First-principles data

baddeleyite-type hafnium oxide, H interstitial defect paired with a N-for-O substitution, charge +1, spin 1/2, on the O site with 3 Hf at a mean 2.08 Å, about C1 symmetry, nucleus: O with 4 Hf at 2.16 to 2.30 Å and 1 H at 2.38 Å, 2.87 Å from the atom with the most spin by DFT-HSE06 (remark: this charge is never the stable one) => net p spin on the atom (in its PAW sphere) 0.017 electrons
theta-alumina, Al vacancy defect, charge +1, spin 1, on the Al site with 4 O at a mean 1.77 Å, about C1 symmetry, nucleus: O with 1 O at 1.32 Å and 1 Al at 1.90 Å, 5.46 Å from the atom with the most spin by DFT-HSE06 (remark: the state is in doubt) => net p spin on the atom (in its PAW sphere) 0.289 electrons